Compound, Space group, Functional, Remark, Energy of mixing from K2SCl6 and K2SBr6 in the Fm-3m structure [meV/atom]
K2SBr5Cl, I4mm, PBEsol+D3(BJ), doubtful: the cell and its end members may not have kept one structure, 4.409